Computed values

When Al1 In1 Mg1 O4 (space group R3m) is calculated with MACE-MPA-0 (machine-learned potential), the GH is 66.61 GPa, the VRH Young's modulus is 174.6 GPa, the elastic stiffness c11 is 236.2 GPa, the elastic stiffness c12 is 119.5 GPa, the elastic stiffness c13 is 104.1 GPa and the elastic stiffness c33 is 257.4 GPa.
When Al1 V2 (space group Cmcm) (+3% (010) biaxial strain) is calculated with GAM, the mean density of states in a window of roughly ±0.2 eV centred on EF is 1.112 states/eV per atom, the elastic strain energy is 12.22 meV per atom and the mean in-plane stress (negative in compression) is 4.727 GPa.
When Al1 Nb2 V3 (space group R3̄m) (+2.4% biaxial strain in (112̄0), no Poisson relaxation) is calculated with HSE06, the mean density of states in a window of roughly ±0.2 eV centred on EF is 0.823 states/eV per atom, the elastic strain energy is 21.11 meV per atom and the mean in-plane stress (negative in compression) is 8.877 GPa.
When Nb3 Ti5 (space group P4/mmm) is calculated with PBEsol, the elastic stiffness c33 is 163.3 GPa, the elastic stiffness c44 is 15.59 GPa, the Voigt-Reuss-Hill Poisson ratio ν_VRH is 0.422, the longitudinal wave velocity of the polycrystalline aggregate is 5.055 km/s, the polycrystalline shear wave velocity is 1.855 km/s and the Debye temperature derived from elastic moduli is 244.7 K.